gas-phase dissociative electron attachment e⁻ + NbF4(OiPr) → NbF4⁻ + OiPr; r2SCAN-D4//ωB97X-D3(BJ) (remark: not checked against measurements); thermodynamic threshold energy at 0 K 2.74 eV
Si on Ga's site with added H near the interface of pseudomorphic Al0.25Ga0.75N on GaN(0001), 4.2 Å into the Al0.25Ga0.75N from interface 1, the Ga face, (0001), of GaN against Al0.25Ga0.75N; DFT (r2SCAN) (remark: one site in one model; not checked against measurements); energy cost of removing the bound H as a free atom with EF at the conduction band edge of GaN 0.96 eV
reaction Co(Me-amd)2* + O* → Co(Me-amd)* + CH3NC(CH3)(O)NCH3* on Co(0001), Me-amd: N,N'-dimethylacetamidinate; RPBE//rev-vdW-DF2 (remark: the saddle has no imaginary mode on a rigid slab; the barrier may be too low, as DFT didn't follow the whole path; DFT didn't follow the whole path); activation barrier with respect to the separately adsorbed reactants 2.14 eV
thermal ALD of HfN on Hf/N-terminated HfN(100) from HfF4, then H2, then NH3, doses: 10 Pa for 2 s then 100 Pa for 10 s then 100 Pa for 10 s, with 5 s purges; a mean-field microkinetic model on rev-vdW-DF2 (worse than guessing on published processes) (remark: this model missed its lab check; the model lacks some of a nitride's states, so a lack of growth may be false; no growth of HfN; that may be false, as this functional puts deposition too far uphill; growth may be false, as a reactant would probably just condense); net growth per cycle (GPC) of Hf at 100 °C 0.00 atoms/nm²; net growth per cycle (GPC) of N at 100 °C 0.023 atoms/nm²; net growth per cycle (GPC) of Hf at 200 °C 0.00 atoms/nm²; net growth per cycle (GPC) of N at 200 °C 0.00 atoms/nm²